Simulation summary

formula	space group	theory	maximum spin magnetic moment on a single atom [μ_B]
NiAgC4N4	Cmcm, No. 63	mTASK	0.564